First-principles data

r²SCAN+rVV10 predicts that amorphous Zn₀.₃₉In₀.₃₁Zr₀.₃Ox (remark: a learned potential made the glass) has a harmonic c_V at 500 K of 0.500 J g⁻¹ K⁻¹ and a harmonic c_V at 600 K of 0.513 J g⁻¹ K⁻¹.